Computed values

Within SevenNet-0+D3(BJ) (machine-learned potential), the magnesium zinc cadmium oxide Mg$_{4}$ZnCdO$_{6}$ in C2/m, #12 is found to have a polycrystalline transverse sound velocity of 3.788 km/s and a Debye temperature (elastic) of 581.4 K.
Mg2La3In in Cmmm was studied in DFT-PBEsol, where its polycrystalline transverse sound velocity equals 1.977 km/s and its Debye temperature (elastic) equals 211.7 K.
Within PET-MAD-S 1.6 (machine-learned potential), Cs2SI3ClBr2 in Fmm2 is found to have a polycrystalline transverse sound velocity of 1.139 km/s and a Debye temperature (elastic) of 112.5 K.
Sc$_{2}$S$_{2}$Te in Immm, #71 was studied in DFT-PBEsol, where its polycrystalline transverse sound velocity equals 2.888 km/s and its Debye temperature (elastic) equals 330.0 K.
Within DFT-PBEsol, BeCdSe2 in Pmc21 is found to have a polycrystalline transverse sound velocity of 2.253 km/s and a Debye temperature (elastic) of 268.4 K.
Within DFT-PBEsol, BaSr2MgTe4 in Cmmm is found to have a polycrystalline transverse sound velocity of 1.998 km/s and a Debye temperature (elastic) of 202.9 K.
Cs3RbPd2H8 in P-4 was studied in DFT-PBEsol, where its polycrystalline transverse sound velocity equals 1.199 km/s and its Debye temperature (elastic) equals 141.3 K.
Al$_{5}$P$_{3}$Se$_{3}$ in Pmm2, #25 was studied in DFT-PBEsol, where its polycrystalline transverse sound velocity equals 3.103 km/s and its Debye temperature (elastic) equals 365.6 K.